Computed values

Q: What does LAK on r2SCAN geometries give for an O atom (bonded to 1 In and 3 Zn at 1.87 to 2.20 Å) in am-InGaZnO4 (defect-free, quenched sample 2) (remark: such values missed their lab check; a learned potential made the glass)?
A: The electric quadrupole coupling constant C_Q of the O-17 nucleus is -2.44 MHz.